Relaxed structures from a DFT study of a Si vacancy near the interface of SiO2 on Si0.5Ge0.5(001) strained to Si

They can include metastable forms and reference structures, such as a clean host or a free molecule. Learned potentials proposed many of the starting structures, and made any amorphous part.

A periodic cell (Ge88H12O138Si177), relaxed in HSE06:
415
Lattice="10.8886 10.8886 0 -10.8886 10.8886 0 0.5626 0.159 30.5215" pbc="T T T"
O -8.023 8.161 0.147
O 2.863 8.16 0.155
O -2.52 2.675 0.281
O -2.512 13.554 0.271
Si 1.696 7.083 0.604
Si -6.949 9.318 0.63
Si 3.937 9.315 0.642
Si -6.482 15.037 0.647
Si 4.41 15.045 0.626
Si 1.701 17.969 0.594
Si -1.742 9.101 0.746
Si -9.566 12.113 0.71
Si 1.325 12.103 0.71
Si -1.744 19.996 0.75
Si -3.379 7.338 0.773
Si -3.597 12.418 0.771
Si 7.284 12.431 0.787
Si -3.379 18.229 0.779
Si -1.452 3.787 0.863
Si -1.439 14.664 0.852
Si 2.812 5.4 1.881
Ge -5.262 8.22 1.94
Ge 5.623 8.218 1.949
Si 2.822 16.292 1.874
Si -2.584 5.493 2.025
Ge 0.132 8.225 1.974
Si -8.078 10.866 2.011
Si 2.807 10.862 2.022
Si -2.573 16.375 2.014
Ge 0.136 19.112 1.965
Si -2.593 10.813 2.122
Si 8.29 10.819 2.128
Ge -5.171 13.665 2.052
Ge 5.707 13.679 2.054
Ge 0.116 2.631 2.17
Ge 0.123 13.511 2.171
Ge -6.673 6.768 3.314
Ge 4.207 6.765 3.319
Si 1.54 4.078 3.39
Ge -1.179 6.792 3.44
Si -9.396 9.54 3.428
Si 1.486 9.539 3.439
Ge -6.674 12.268 3.365
Ge 4.21 12.274 3.365
Si 1.551 14.964 3.381
Ge -1.171 17.675 3.434
Si -3.882 4.152 3.478
Si -3.999 9.542 3.475
Si 6.883 9.548 3.479
Si -3.872 15.031 3.471
Ge -1.254 12.149 3.562
Ge 9.63 12.16 3.562
Si -8.011 8.169 4.747
Ge 0.173 5.39 4.842
Si -2.585 8.188 4.807
Si 2.869 8.167 4.755
Si -8.006 13.647 4.792
Si 2.884 13.65 4.797
Ge -5.33 16.313 4.829
Ge 0.186 16.271 4.837
Ge 5.559 16.324 4.84
Si -2.584 19.076 4.793
Si -2.575 2.762 4.856
Ge 0.146 10.796 4.937
Ge -5.347 10.884 4.856
Ge 5.533 10.894 4.862
Si -2.569 13.639 4.854
Ge 0.152 21.693 4.921
Si -1.229 4.071 6.245
Ge -3.911 6.815 6.237
Ge 1.561 6.8 6.217
Si -6.723 9.505 6.205
Si 4.153 9.513 6.208
Ge -9.337 12.26 6.225
Ge -3.922 12.258 6.243
Ge 1.551 12.257 6.226
Ge 6.96 12.273 6.244
Si -1.217 14.946 6.237
Si -6.699 14.968 6.23
Si 4.193 14.973 6.234
Ge -3.913 17.699 6.215
Ge 1.577 17.684 6.209
Si -1.281 9.479 6.285
Si -1.276 20.374 6.258
Ge 0.153 2.746 7.647
Si -2.581 5.397 7.632
Si 2.861 5.408 7.64
Ge -5.317 8.208 7.636
Ge 5.569 8.207 7.612
Si -8.03 10.843 7.614
Si 2.845 10.845 7.631
Si 8.294 10.861 7.634
Ge -5.311 13.64 7.634
Si -2.577 16.281 7.599
Ge 0.149 19.046 7.614
Ge 0.142 8.153 7.65
Si -2.604 10.852 7.662
Ge 0.154 13.62 7.655
Ge 5.581 13.657 7.65
Si 2.876 16.302 7.65
Ge 4.187 6.811 9.032
Si 1.513 9.519 9.042
Si 6.95 9.535 9.025
Ge -6.708 12.239 9.014
Ge 4.179 12.246 9.013
Ge 9.63 12.25 9.042
Si -3.898 14.957 9.015
Si 1.546 14.953 9.041
Ge -1.238 17.649 9.004
Si 1.529 20.398 9.004
Si 1.54 4.068 9.052
Ge -1.24 6.753 9.054
Si -3.953 9.536 9.069
Ge -1.253 12.234 9.066
Si 6.981 14.97 9.058
Ge 4.204 17.692 9.067
Si -2.604 8.152 10.411
Si 2.853 8.201 10.45
Ge 5.562 10.883 10.427
Si -8.01 13.62 10.444
Si 2.875 13.623 10.448
Ge -5.299 16.279 10.393
Ge 0.147 16.268 10.43
Si -2.59 19.046 10.363
Si 2.843 19.091 10.448
Ge 0.168 21.742 10.399
Ge 0.151 5.363 10.478
Ge 0.136 10.832 10.474
Ge -5.353 10.89 10.468
Si -2.589 13.644 10.46
Si 8.297 13.63 10.474
Ge 5.601 16.293 10.477
Si 9.644 9.496 11.715
Si -1.296 9.47 11.813
Si 4.181 9.568 11.836
Ge -9.331 12.219 11.84
Si -6.659 14.958 11.825
Ge 1.538 17.647 11.835
Ge -3.912 17.659 11.779
Si -1.239 4.038 11.898
Ge -3.892 6.792 11.887
Ge 1.549 6.779 11.857
Si -6.758 9.567 11.868
Ge 1.555 12.236 11.858
Ge -3.965 12.294 11.87
Ge 6.912 12.264 11.874
Si 4.207 14.946 11.866
Si -1.232 14.969 11.857
Si 8.279 10.763 13.107
Si 2.951 5.414 13.234
Ge 0.057 8.105 13.22
Ge -5.331 8.236 13.197
Ge 5.62 8.217 13.153
Si -2.672 10.792 13.167
Ge 0.155 13.622 13.249
Si -2.576 16.328 13.235
Ge 0.068 19.034 13.153
Ge 0.166 2.669 13.268
Si -2.563 5.381 13.305
Si 2.862 10.855 13.306
Ge -5.308 13.714 13.348
Si 2.893 16.286 13.264
Si -8.069 10.872 13.351
Ge 5.544 13.651 13.367
Ge -1.299 12.136 14.488
Ge 9.6 12.061 14.534
Si 1.599 4.067 14.578
Ge 4.31 6.849 14.62
Si 7.211 9.268 14.554
Si 1.454 9.439 14.557
Ge 4.237 17.738 14.627
Ge -1.527 17.954 14.633
Si 1.384 20.334 14.61
Si -3.989 9.532 14.657
Si 1.506 15.009 14.655
Si -3.868 15.086 14.737
Ge -1.26 6.753 14.764
Ge 4.2 12.196 14.804
Ge -6.684 12.283 14.756
Si 6.992 14.994 14.751
Si 2.797 8.133 15.944
Si 10.597 10.405 15.947
Si 0.035 10.73 15.852
Si -2.526 13.562 15.933
Ge 0.239 5.319 16.05
Si 8.332 13.468 15.956
Ge 0.077 16.436 16.037
Si 2.783 19.064 15.98
Si 3.028 2.976 16.1
Ge -5.098 5.701 16.117
Si -2.651 8.222 16.069
Ge 5.749 10.672 16.06
Ge 5.951 5.865 16.174
Ge -5.269 10.896 16.167
Si 2.993 13.854 16.21
O 1.031 11.81 16.571
O 0.532 0.351 17.089
Si -0.814 3.514 17.173
Si -0.844 14.568 17.196
Si 4.262 4.63 17.306
Si 4.045 9.53 17.304
Si -1.473 9.748 17.34
Si 4.196 15.473 17.343
O 2.224 2.306 17.386
Si 1.809 6.538 17.351
Si -6.908 9.613 17.354
Si 7.275 11.951 17.403
Si -3.569 12.08 17.41
Si 1.78 17.48 17.378
Si 8.97 9.331 17.505
Si 0.706 1.827 17.722
Si 0.764 12.945 17.695
O 2.279 13.54 17.703
Ge -3.963 7.166 17.771
Ge 7.21 7.468 17.832
O 2.989 16.476 17.849
O 3.048 5.593 17.866
H 3.202 10.605 17.898
O -2.478 10.94 17.881
H -7.817 10.573 18.034
O 8.29 10.773 17.96
H -1.227 3.947 18.52
H -1.328 14.902 18.547
O -0.911 8.933 18.648
O 6.732 12.862 18.646
O -5.907 14.798 18.568
O 4.98 14.856 18.631
O 1.085 7.178 18.658
O -4.037 12.938 18.72
O 1.116 18.088 18.733
O -0.976 19.726 18.756
Si -5.55 8.563 18.893
Si 5.38 8.57 18.924
O 0.26 12.18 19.025
O 0.473 1.596 19.288
Si 6.296 14.257 19.346
O -3.358 4.434 19.375
O -1.302 6.385 19.433
Si -0.267 7.644 19.399
Si -4.59 14.318 19.363
O -3.429 15.456 19.391
Si -0.239 18.486 19.506
Si -2.88 5.982 19.625
O -1.227 17.194 19.566
O -4.944 9.854 19.729
Si -2.846 16.956 19.696
O 5.858 9.905 19.764
O -6.125 7.542 20.048
O 4.791 7.523 20.048
Si 0.033 12.154 20.619
Si 0.026 1.3 20.785
O 0.157 8.132 20.88
O 5.858 13.944 20.854
O -5.096 14.034 20.855
O -1.545 12.103 21.021
O 9.302 12.053 21.015
O 0.186 19.007 20.973
O -3.133 6.279 21.213
Si -5.234 10.422 21.223
O -10.215 10.768 21.242
O 0.698 10.778 21.175
O 0.7 13.499 21.177
Si 5.596 10.411 21.279
O -6.224 11.69 21.276
O -3.103 17.221 21.289
O 4.608 11.677 21.372
O 3.208 2.93 21.542
O 3.279 13.902 21.519
O 0.556 2.557 21.615
Si 4.574 7.65 21.653
Si -6.297 7.686 21.657
Si -6.194 13.243 21.731
Si 0.05 9.438 21.824
O -3.834 10.91 21.838
Si 4.719 13.244 21.752
O 7.013 10.867 21.881
O 1.601 15.875 21.926
Si 0.032 20.324 21.896
O 3.056 7.21 21.983
O 3.073 18.166 22.016
O 1.58 4.923 22.07
O -5.936 9.217 22.056
O 4.898 9.183 22.079
O -1.528 9.711 22.079
O 9.335 9.689 22.128
Si -2.278 11.142 22.11
Si 8.572 11.116 22.128
Si 1.8 14.256 22.073
Si 1.806 3.312 22.272
O -5.317 6.709 22.48
O 5.55 6.683 22.487
Si -3.83 6.116 22.67
Si -3.847 17.008 22.71
Si 2.347 16.982 22.839
Si 2.359 6.071 22.892
O -3.883 4.567 23.15
O 0.792 9.17 23.222
O -3.883 15.447 23.156
O -5.67 13.435 23.252
O 5.228 13.447 23.273
O 0.761 20.077 23.307
O -2.117 11.8 23.567
O 8.738 11.816 23.565
O 1.544 13.721 23.571
O 3.488 16.155 23.633
O 3.524 5.273 23.678
O 1.766 2.803 23.795
O -3.094 6.964 23.838
O 1.357 17.61 23.939
O -3.167 17.855 23.91
O 1.406 6.752 23.992
Si -4.666 14.382 24.099
Si 6.226 14.405 24.111
H 1.981 14.139 24.317
Si 0.703 8.128 24.448
H 2.21 3.288 24.493
Si 0.673 18.969 24.471
O -0.821 7.798 24.791
O -0.851 18.633 24.798
O -3.658 13.429 24.919
O 7.23 13.459 24.946
Si -2.773 12.083 25.003
Si 8.115 12.107 25.014
Si 3.982 5.131 25.206
Si -2.256 7.235 25.197
O -5.514 15.221 25.194
O 5.355 15.258 25.176
Si 3.935 16.013 25.165
Si -2.29 18.116 25.241
O -3.684 10.804 25.442
O 7.214 10.828 25.475
O 1.412 8.754 25.736
O 2.758 15.101 25.819
O 4.057 17.461 25.849
O 1.382 19.525 25.791
O 2.8 4.254 25.892
O 4.133 6.585 25.862
O -2.108 5.834 26.01
O -1.55 12.337 26.027
O 9.361 12.36 26.011
O -2.15 16.714 26.053
O -2.925 8.363 26.157
O 7.974 8.381 26.198
O -5.437 8.827 26.221
O 5.462 8.86 26.262
Si -3.993 9.551 26.427
H -8.047 10.618 26.38
Si 6.91 9.575 26.459
H 2.902 10.661 26.455
O 0.803 2.7 26.7
O 0.786 13.565 26.675
Si -6.331 7.666 26.93
Si -8.728 9.449 26.946
Si 4.579 7.684 26.957
Si 2.184 9.482 26.95
Si -0.698 2.249 27.148
Si 2.06 14.45 27.12
Si 2.075 3.572 27.164
Si -0.71 13.123 27.15
O -1.494 3.627 27.488
Si -1.874 5.207 27.484
O -1.499 14.503 27.498
Si -1.89 16.081 27.517
O -7.621 8.412 27.562
O 3.256 8.401 27.553
O 3.164 13.519 27.835
O -3.963 10.169 27.931
O -7.718 13.507 27.863
O 5.343 15.048 27.927
O -5.564 15.069 27.948
O -5.464 6.842 28.033
O 6.945 10.186 27.964
O 5.438 6.864 28.071
O 1.109 9.958 28.066
O 1.645 15.65 28.104
O 1.104 20.845 28.065
O 1.662 4.76 28.159
O -0.656 6.043 28.181
O -0.671 16.92 28.207
O -3.247 5.388 28.312
O -5.455 12.366 28.28
O 5.41 12.355 28.283
O -0.523 12.069 28.373
O 10.364 12.074 28.366
O -3.253 16.254 28.361
Si -6.274 13.731 28.543
Si 4.605 13.731 28.528
Si -4.835 16.359 28.629
Si 6.061 16.35 28.596
Si -4.702 11.124 29.008
Si 6.178 11.132 29.026
Si 0.601 5.544 29.08
Si 0.142 10.761 29.078
Si 11.028 10.768 29.075
Si 0.609 16.416 29.07
O -0.963 9.739 29.69
O 9.922 9.751 29.695
O 1.421 6.732 29.803
O -5.774 10.229 29.831
O 5.11 10.226 29.842
O 1.439 17.599 29.791
H -3.101 7.246 29.867
H -3.111 18.149 29.873
O -3.61 11.787 29.988
O 7.257 11.812 30.006
O -0.001 4.508 30.146
O -6.447 14.041 30.122
O 4.425 14.057 30.104
O 0.033 15.367 30.14
H 2.489 2.267 30.239
O 5.786 5.391 30.231
H 2.495 13.135 30.232
O 5.802 16.273 30.201
O -9.934 11.227 30.387
O 0.951 11.216 30.395

A periodic cell (Ge88H12O138Si177, charge -1, net moment 1 μB), relaxed in HSE06:
415
Lattice="10.8886 10.8886 0 -10.8886 10.8886 0 0.5626 0.159 30.5215" pbc="T T T"
O -8.024 8.161 0.143
O 2.863 8.16 0.152
O -2.52 2.674 0.279
O -2.514 13.556 0.27
Si 1.697 7.083 0.605
Si -6.95 9.318 0.631
Si 3.939 9.314 0.642
Si -6.479 15.038 0.648
Si 4.41 15.046 0.629
Si 1.701 17.969 0.595
Si -9.564 12.112 0.709
Si 1.325 12.106 0.714
Si -3.378 7.339 0.778
Si -1.741 9.102 0.751
Si -3.598 12.42 0.773
Si 7.285 12.43 0.787
Si -3.377 18.23 0.781
Si -1.742 19.997 0.752
Si -1.452 3.786 0.865
Si -1.442 14.665 0.853
Si 2.813 5.4 1.881
Ge -5.264 8.221 1.944
Si 2.821 16.293 1.876
Si -2.582 5.492 2.028
Ge 0.134 8.225 1.976
Ge 5.624 8.217 1.951
Si -8.078 10.865 2.014
Si 2.808 10.862 2.022
Si -2.574 16.376 2.017
Ge 0.137 19.112 1.967
Si -2.594 10.815 2.124
Si 8.29 10.819 2.13
Ge -5.171 13.666 2.055
Ge 5.708 13.678 2.055
Ge 0.116 2.627 2.171
Ge 0.12 13.513 2.174
Ge -6.675 6.769 3.318
Ge 4.208 6.764 3.322
Si 1.542 4.075 3.39
Ge -1.175 6.79 3.444
Si -9.397 9.54 3.431
Si 1.488 9.538 3.441
Ge -6.675 12.269 3.369
Ge 4.211 12.272 3.368
Si 1.548 14.966 3.384
Ge -1.172 17.676 3.438
Si -3.881 4.151 3.48
Si -4.002 9.546 3.478
Si 6.884 9.547 3.482
Si -3.873 15.032 3.475
Ge -1.256 12.151 3.565
Ge 9.63 12.158 3.566
Ge 0.179 5.386 4.848
Si -8.014 8.169 4.753
Si -2.585 8.19 4.804
Si 2.871 8.167 4.759
Si -8.005 13.648 4.797
Si 2.884 13.65 4.797
Ge -5.328 16.314 4.835
Ge 0.185 16.273 4.843
Ge 5.559 16.323 4.841
Si -2.585 19.076 4.798
Si -2.574 2.761 4.86
Ge 0.146 10.798 4.937
Ge -5.349 10.888 4.864
Ge 5.535 10.893 4.866
Si -2.57 13.642 4.859
Ge 0.152 21.691 4.927
Si -1.225 4.067 6.25
Ge -3.91 6.818 6.234
Ge 1.567 6.797 6.224
Si -6.728 9.508 6.212
Si 4.156 9.51 6.213
Ge -9.338 12.259 6.231
Ge 1.551 12.258 6.227
Si -1.219 14.949 6.244
Si -6.697 14.968 6.236
Si 4.192 14.973 6.235
Ge -3.912 17.7 6.224
Ge 1.574 17.687 6.216
Si -1.282 9.479 6.283
Ge -3.924 12.264 6.251
Ge 6.962 12.271 6.25
Si -1.276 20.372 6.266
Si -2.579 5.401 7.626
Ge -5.318 8.208 7.635
Ge 0.142 8.153 7.647
Ge 5.572 8.208 7.623
Si -8.036 10.843 7.627
Si 2.846 10.845 7.63
Si 8.293 10.858 7.645
Ge -5.308 13.648 7.648
Si -2.575 16.285 7.612
Ge 0.145 19.045 7.628
Ge 0.152 2.739 7.658
Si 2.871 5.41 7.652
Si -2.604 10.852 7.661
Ge 0.155 13.62 7.657
Ge 5.579 13.656 7.651
Si 2.875 16.301 7.652
Si 1.514 9.516 9.038
Si 6.952 9.534 9.04
Ge -6.708 12.241 9.019
Ge 4.18 12.243 9.015
Si -3.897 14.967 9.034
Si 1.545 14.955 9.044
Si 6.984 14.975 9.049
Ge -1.239 17.649 9.025
Si 1.518 20.4 9.022
Si 1.544 4.066 9.054
Ge -1.239 6.753 9.052
Ge 4.202 6.808 9.053
Si -3.953 9.537 9.068
Ge -1.255 12.234 9.065
Ge 9.632 12.24 9.059
Ge 4.203 17.695 9.066
Si -2.603 8.152 10.408
Si 8.297 8.16 10.388
Ge 5.559 10.885 10.435
Si 2.875 13.621 10.445
Ge -5.272 16.301 10.436
Ge 0.152 16.265 10.442
Ge 0.146 21.721 10.438
Ge 0.153 5.364 10.475
Si 2.857 8.207 10.452
Ge 0.136 10.83 10.467
Ge -5.35 10.889 10.471
Si -8.008 13.621 10.452
Si -2.581 13.645 10.465
Si 8.293 13.637 10.467
Ge 5.603 16.294 10.468
Si 2.84 19.086 10.452
Si -1.295 9.47 11.81
Si 9.624 9.476 11.776
Si 4.185 9.563 11.848
Ge -9.332 12.216 11.843
Si -6.652 14.961 11.832
Ge -3.881 17.675 11.847
Ge 1.531 17.66 11.847
Si -1.238 4.039 11.891
Ge -3.893 6.792 11.883
Ge 1.552 6.779 11.852
Si -6.759 9.566 11.866
Ge 1.552 12.23 11.85
Ge -3.961 12.295 11.872
Ge 6.915 12.277 11.869
Si 4.209 14.949 11.856
Si -1.236 14.97 11.87
Si 8.229 10.769 13.132
Si 2.955 5.42 13.236
Ge 0.059 8.103 13.214
Ge -5.332 8.235 13.194
Ge 5.638 8.26 13.192
Si -2.666 10.793 13.169
Ge 0.166 13.618 13.243
Ge 0.032 18.968 13.202
Ge 0.162 2.669 13.265
Si -2.563 5.38 13.298
Si 2.859 10.864 13.304
Si 2.898 16.284 13.251
Si -2.502 16.353 13.287
Si -8.075 10.862 13.353
Ge -5.299 13.716 13.354
Ge 5.535 13.655 13.359
Ge -1.29 12.139 14.489
Ge 9.59 12.063 14.522
Si 1.598 4.068 14.568
Ge 4.313 6.862 14.616
Si 1.457 9.436 14.552
Si 1.544 14.979 14.649
Ge 4.234 17.737 14.622
Si 1.371 20.317 14.596
Si 7.13 9.377 14.659
Si -3.988 9.531 14.653
Ge -6.684 12.277 14.749
Si 6.991 14.992 14.739
Si -3.845 15.09 14.728
Ge -1.259 6.751 14.757
Ge 4.161 12.237 14.808
Ge -1.5 17.927 14.807
Si 0.039 10.723 15.848
Si 2.797 8.136 15.948
Si 10.58 10.396 15.929
Si 8.322 13.463 15.949
Si -2.519 13.561 15.939
Ge 0.237 5.315 16.044
Ge 0.138 16.371 16.002
Si 2.769 19.052 15.974
Si 3.022 2.969 16.09
Ge -5.095 5.699 16.104
Si -2.649 8.219 16.065
Ge 5.655 10.756 16.065
Ge 5.95 5.86 16.159
Ge -5.272 10.89 16.165
Si 2.994 13.865 16.201
O 1.048 11.781 16.577
O 0.507 0.343 17.082
Si -0.825 3.512 17.162
Si -0.817 14.546 17.191
Si 4.26 4.624 17.289
Si 1.808 6.535 17.343
Si -6.915 9.601 17.344
Si 4.008 9.553 17.324
Si -1.471 9.744 17.335
Si 4.207 15.471 17.34
O 2.211 2.295 17.368
Si 8.928 9.309 17.42
Si 7.243 11.951 17.395
Si -3.567 12.073 17.404
Si 1.788 17.44 17.364
Si 0.691 1.821 17.703
Si 0.776 12.924 17.694
O 2.284 13.535 17.696
Ge -3.963 7.161 17.763
Ge 7.189 7.466 17.803
O 3.045 5.586 17.858
O 8.246 10.747 17.91
O -2.479 10.932 17.882
O 3.029 16.49 17.875
H -7.816 10.563 18.032
H 3.116 10.558 17.968
H -1.225 3.949 18.513
H -1.294 14.9 18.54
O -0.907 8.93 18.647
O -5.915 14.786 18.556
O 5.001 14.843 18.618
O 1.088 7.168 18.659
O -4.044 12.925 18.717
O 6.767 12.858 18.673
O 1.099 18.067 18.702
O -1.004 19.707 18.679
Si -5.553 8.556 18.882
Si 5.372 8.573 18.909
O 0.291 12.156 19.034
O 0.467 1.606 19.277
Si -4.595 14.311 19.347
Si 6.31 14.254 19.348
O -3.349 4.436 19.391
O -1.299 6.386 19.44
Si -0.262 7.642 19.395
O -3.435 15.447 19.375
Si -0.263 18.485 19.446
O -1.247 17.192 19.542
Si -2.878 5.987 19.623
O -4.947 9.847 19.723
Si -2.866 16.957 19.668
O 5.86 9.901 19.763
O -6.123 7.538 20.046
O 4.781 7.53 20.045
Si 0.039 12.145 20.619
Si 0.019 1.305 20.769
O -5.099 14.035 20.844
O 0.164 8.13 20.879
O 5.855 13.954 20.857
O 0.161 19.02 20.914
O -1.543 12.089 21.013
O 9.296 12.061 21.008
O -3.134 6.289 21.214
Si -5.236 10.417 21.214
O -10.225 10.771 21.224
O 0.702 10.775 21.196
O 0.69 13.495 21.188
Si 5.593 10.413 21.271
O -6.223 11.688 21.27
O -3.113 17.214 21.271
O 4.604 11.679 21.364
O 3.205 2.926 21.539
O 3.273 13.899 21.518
O 0.553 2.555 21.611
Si 4.572 7.655 21.647
Si -6.299 7.685 21.651
Si -6.194 13.242 21.72
Si 4.716 13.245 21.745
Si 0.051 9.431 21.826
O -3.835 10.901 21.833
O 7.004 10.878 21.883
O 1.596 15.87 21.93
Si 0.017 20.319 21.856
O 3.055 7.214 21.989
O 3.072 18.162 22.013
O 1.581 4.921 22.067
O -5.942 9.218 22.052
O 4.896 9.188 22.079
O -1.528 9.7 22.08
O 9.323 9.69 22.108
Si -2.278 11.132 22.102
Si 8.567 11.119 22.116
Si 1.795 14.252 22.074
Si 1.803 3.309 22.265
O -5.32 6.713 22.484
O 5.549 6.689 22.486
Si -3.833 6.119 22.667
Si -3.848 17.008 22.694
Si 2.348 16.978 22.836
Si 2.36 6.069 22.889
O -3.886 4.57 23.148
O 0.788 9.16 23.228
O -5.671 13.434 23.244
O -3.887 15.45 23.151
O 5.223 13.447 23.27
O 0.75 20.056 23.264
O -2.118 11.793 23.559
O 8.743 11.81 23.559
O 1.546 13.72 23.576
O 3.489 16.151 23.63
O 3.525 5.269 23.675
O 1.761 2.804 23.79
O -3.096 6.964 23.84
O 1.361 17.607 23.941
O -3.159 17.853 23.896
O 1.405 6.741 23.996
Si -4.667 14.381 24.089
Si 6.224 14.403 24.104
H 1.988 14.141 24.317
Si 0.673 18.973 24.45
H 2.211 3.288 24.485
Si 0.702 8.117 24.451
O -0.821 7.789 24.799
O -0.846 18.636 24.798
O -3.658 13.428 24.909
O 7.232 13.457 24.936
Si -2.773 12.082 24.995
Si 8.117 12.106 25.005
Si 3.983 5.129 25.202
Si -2.26 7.232 25.198
O -5.515 15.215 25.191
O 5.354 15.251 25.175
Si 3.937 16.01 25.161
Si -2.288 18.115 25.229
O -3.683 10.804 25.442
O 7.217 10.828 25.471
O 1.411 8.744 25.74
O 2.76 15.104 25.821
O 4.064 17.459 25.842
O 1.389 19.555 25.756
O 2.799 4.257 25.892
O 4.138 6.583 25.858
O -2.115 5.831 26.012
O -1.549 12.338 26.017
O 9.362 12.362 26.004
O -2.148 16.715 26.045
O -2.928 8.363 26.157
O 7.971 8.379 26.188
O -5.439 8.83 26.223
O 5.461 8.861 26.26
Si -3.994 9.552 26.427
H -8.038 10.629 26.392
Si 6.911 9.575 26.454
H 2.899 10.655 26.451
O 0.801 2.702 26.7
O 0.789 13.564 26.674
Si -6.334 7.665 26.926
Si -8.73 9.455 26.933
Si 2.183 9.477 26.95
Si 4.582 7.682 26.953
Si -0.7 2.249 27.145
Si -0.71 13.122 27.144
Si 2.062 14.449 27.121
Si 2.075 3.574 27.163
O -1.498 3.625 27.488
Si -1.878 5.206 27.486
O -7.632 8.406 27.547
O -1.498 14.503 27.49
Si -1.888 16.081 27.509
O 3.258 8.398 27.551
O 3.166 13.517 27.834
O -3.963 10.17 27.931
O -7.718 13.509 27.862
O 5.342 15.049 27.927
O -5.562 15.068 27.945
O -5.47 6.843 28.033
O 6.946 10.186 27.96
O 1.094 20.84 28.049
O 5.441 6.864 28.068
O 1.11 9.956 28.065
O 1.646 15.646 28.108
O 1.661 4.762 28.159
O -0.658 6.041 28.181
O -0.667 16.92 28.198
O -3.25 5.39 28.314
O -5.457 12.365 28.277
O 5.412 12.355 28.283
O -0.526 12.065 28.365
O 10.361 12.071 28.36
O -3.251 16.254 28.354
Si -6.273 13.732 28.541
Si 4.606 13.731 28.529
Si -4.832 16.359 28.626
Si 6.057 16.352 28.598
Si -4.703 11.125 29.009
Si 6.18 11.131 29.025
Si 0.6 5.544 29.082
Si 0.142 10.761 29.077
Si 11.029 10.766 29.068
Si 0.608 16.416 29.069
O -0.962 9.741 29.692
O 9.925 9.753 29.696
O 1.419 6.733 29.803
O -5.775 10.228 29.829
O 5.112 10.224 29.84
O 1.438 17.599 29.79
H -3.101 7.249 29.871
H -3.107 18.149 29.874
O -3.612 11.79 29.987
O 7.26 11.811 30.003
O -0.002 4.507 30.146
O -6.444 14.043 30.12
O 4.426 14.058 30.104
O 0.026 15.369 30.137
H 2.494 2.273 30.246
O 5.79 5.39 30.227
H 2.497 13.14 30.239
O 5.798 16.275 30.201
O -9.92 11.227 30.371
O 0.953 11.223 30.389
